Simulation summary

gas-phase ion-pair formation e⁻ + InH2(NHtBu) → InH(NHtBu)⁺ + H⁻ + e⁻ | ωB97M-V//ωB97X-D3(BJ) (remark: not checked against measurements) | 0 K thermochemical threshold energy: 8.50 eV
Au⁻ + Br channel of DEA to gaseous AuBr | CCSD(T)//ωB97X-D3(BJ) (remark: not checked against measurements; includes a large, rough spin-orbit shift) | 0 K thermochemical threshold energy: 0.29 eV
gas-phase dissociative ionization e⁻ + AlMe2(NEtMe) → AlMe(NEtMe)⁺ + CH3 + 2 e⁻ | ωB97M-V//ωB97X-D3(BJ) (remark: not checked against measurements) | 0 K thermochemical threshold energy: 9.42 eV
gas-phase dissociative ionization e⁻ + ZrCl3(OSiMe3) → ZrCl2(OSiMe3)⁺ (rearranged) + Cl + 2 e⁻ | r²SCAN-D4//ωB97X-D3(BJ) (remark: not checked against measurements) | 0 K thermochemical threshold energy: 11.66 eV
electron-impact fragmentation of CCl2BrI gas into the cation CClBrI⁺ and the atomic anion Cl⁻ | PBE0-D3(BJ)//ωB97X-D3(BJ) (remark: not checked against measurements) | 0 K thermochemical threshold energy: 7.01 eV
gas-phase dissociative ionization e⁻ + toluene → CH2Ph + H⁺ + 2 e⁻ | r²SCAN-D4//ωB97X-D3(BJ) | 0 K thermochemical threshold energy: 17.18 eV
gas-phase dissociative electron attachment e⁻ + Rh(hfac)(C2H4)2 → Rh(C2H4)2 + hfac⁻, hfac: hexafluoroacetylacetonato | r²SCAN-D4//ωB97X-D3(BJ) (remark: not checked against measurements) | 0 K thermochemical threshold energy: 0.25 eV
gas-phase reaction e + MoOS2 → MoOS + S⁺ + 2e | ωB97M-V//ωB97X-D3(BJ) (remark: not checked against measurements) | 0 K thermochemical threshold energy: 14.35 eV
gas-phase dissociative electron attachment e⁻ + BMe2(CH2tBu) → BMe2⁻ + CH2tBu | B2GP-PLYP-D3(BJ)//ωB97X-D3(BJ) (remark: not checked against measurements) | 0 K thermochemical threshold energy: 4.20 eV
the gas-phase dissociative electron attachment e⁻ + GeCl2(py) → GeCl2⁻ + pyridine, py: pyridine | B2GP-PLYP-D3(BJ)//ωB97X-D3(BJ) (remark: not checked against measurements) | 0 K thermochemical threshold energy: -0.36 eV
gas-phase dissociative electron attachment e⁻ + SiF2(SMe) → SiF2⁻ + SMe | CCSD(T)//ωB97X-D3(BJ) (remark: not checked against measurements) | 0 K thermochemical threshold energy: 1.35 eV
fragmentation of a free FeO molecule into atomic iron and the O⁻ anion upon electron capture | CCSD(T)//ωB97X-D3(BJ) (remark: not checked against measurements; some of this molecule's thresholds have a large triples correction) | 0 K thermochemical threshold energy: 2.67 eV
gas-phase dissociative ionization e⁻ + Rh(hfac)(C2H4)2 → Rh(C2H4)2⁺ + hfac + 2 e⁻, hfac: hexafluoroacetylacetonato | ωB97M-V//ωB97X-D3(BJ) (remark: not checked against measurements; a ground state's spin is unsure) | 0 K thermochemical threshold energy: 10.96 eV
gas-phase ion-pair formation e⁻ + TaMeCl3 → TaMeCl2⁺ + Cl⁻ + e⁻ | CCSD(T)//ωB97X-D3(BJ) (remark: not checked against measurements) | 0 K thermochemical threshold energy: 8.22 eV
gas-phase dissociative ionization e⁻ + ZrF2(NMe2) → ZrF(NMe2) + F⁺ + 2 e⁻ | B2GP-PLYP-D3(BJ)//ωB97X-D3(BJ) (remark: not checked against measurements; a ground state's spin is unsure) | 0 K thermochemical threshold energy: 24.41 eV
gas-phase reaction e + NbF2Cl → NbFCl + F⁺ + 2e | CCSD(T)//ωB97X-D3(BJ) (remark: not checked against measurements) | 0 K thermochemical threshold energy: 23.19 eV
the gas-phase dissociative electron attachment e⁻ + GeH2(tBu) → GeH(tBu) + H⁻ | PBE0-D3(BJ)//ωB97X-D3(BJ) (remark: not checked against measurements) | 0 K thermochemical threshold energy: 1.85 eV
gas-phase dissociative ionization e⁻ + CoCp(CNMe) → Co(CNMe)⁺ + Cp + 2 e⁻, CNMe: methyl isocyanide | r²SCAN-D4//ωB97X-D3(BJ) (remark: not checked against measurements) | 0 K thermochemical threshold energy: 9.88 eV
CoCl(CO)2⁻ + CO channel of dissociative attachment to CoCl(CO)3 in the gas phase | B2GP-PLYP-D3(BJ)//ωB97X-D3(BJ) (remark: not checked against measurements; a ground state's spin is unsure) | 0 K thermochemical threshold energy: -0.37 eV
electron-impact fragmentation of NbF3 gas into the cation NbF2⁺ and the atomic anion F⁻ | B2GP-PLYP-D3(BJ)//ωB97X-D3(BJ) (remark: not checked against measurements; a ground state's spin is unsure) | 0 K thermochemical threshold energy: 10.40 eV
gas-phase dissociative electron attachment e⁻ + TiCpCl → TiCl + Cp⁻ | r²SCAN-D4//ωB97X-D3(BJ) (remark: not checked against measurements) | 0 K thermochemical threshold energy: 2.75 eV
gas-phase dissociative ionization e⁻ + HfCpF3 → HfCpF2 + F⁺ + 2 e⁻ | B2GP-PLYP-D3(BJ)//ωB97X-D3(BJ) (remark: not checked against measurements) | 0 K thermochemical threshold energy: 24.11 eV
electron-impact fragmentation of AlFI2 gas into the cation AlFI⁺ and the atomic anion I⁻ | CCSD(T)//ωB97X-D3(BJ) (remark: not checked against measurements) | 0 K thermochemical threshold energy: 8.18 eV
electron-impact fragmentation of POF2 gas into the cation POF⁺ and the atomic anion F⁻ | B2GP-PLYP-D3(BJ)//ωB97X-D3(BJ) (remark: not checked against measurements) | 0 K thermochemical threshold energy: 11.79 eV
the gas-phase dissociative ionization e⁻ + iPr-amd → (CH3)2CHNC(CH3)N + iPr⁺ + 2 e⁻, parent molecule: the neutral radical of the N,N'-diisopropylacetamidinato ligand | ωB97M-V//ωB97X-D3(BJ) (remark: not checked against measurements) | 0 K thermochemical threshold energy: 10.38 eV
gas-phase reaction e + BOF2 → BOF + F⁺ + 2e | CCSD(T)//ωB97X-D3(BJ) (remark: not checked against measurements) | 0 K thermochemical threshold energy: 20.42 eV
gas-phase negative ion formation via e⁻ + TiBr2 → TiBr + Br⁻ | ωB97M-V//ωB97X-D3(BJ) (remark: not checked against measurements) | 0 K thermochemical threshold energy: 1.06 eV
dissociative attachment of a free electron to C2F4 (gas phase, products C2F3⁻ and F), parent molecule: tetrafluoroethylene | r²SCAN-D4//ωB97X-D3(BJ) (remark: not checked against measurements) | 0 K thermochemical threshold energy: 3.20 eV
the gas-phase dissociative ionization e⁻ + SiHCl2I → SiHClI + Cl⁺ + 2 e⁻ | ωB97M-V//ωB97X-D3(BJ) (remark: not checked against measurements) | 0 K thermochemical threshold energy: 17.64 eV
electron-impact fragmentation of SiOCl(OH) gas into the positive ion SiOCl⁺ and the negative ion OH⁻ | ωB97M-V//ωB97X-D3(BJ) (remark: not checked against measurements) | 0 K thermochemical threshold energy: 12.81 eV
gas-phase dissociative electron attachment e⁻ + AlMe(SiH3) → Al(SiH3) + CH3⁻ | CCSD(T)//ωB97X-D3(BJ) (remark: not checked against measurements) | 0 K thermochemical threshold energy: 1.96 eV
the gas-phase dissociative electron attachment e⁻ + FeS → Fe⁻ + S | PBE0-D3(BJ)//ωB97X-D3(BJ) (remark: not checked against measurements) | 0 K thermochemical threshold energy: 3.15 eV